Calculated properties

| formula | space group | functional | density of states N(E) averaged over approximately EF ± 0.2 eV [states/eV per atom] |
|---|---|---|---|
| AgGa2BiSe2 | I-4m2, no. 119 | PBEsol | 0.152 |